Simulation summary

Calculations on lithium impurity at the CSL Σ3 (111)[1-10] symmetric tilt boundary in face-centred cubic copper (areal solute density 1/0.66 nm⁻²) with DFT (r2SCAN) (remark: not checked against measurements) yield a surface segregation energy from a substitutional site in bulk Cu, solute at its most stable site on either fracture surface (negative if bound) of -0.80 eV.